[r2SCAN] As6Cu6Hf2Ta in P-31m, (11-20) in-plane biaxial strain of +3%: lattice strain Δd/d0 of the (11-20) planes = -2.822 %
[rev-vdW-DF2] LaPTeZn in R-3m: volume per atom = 27.5 Å³ per atom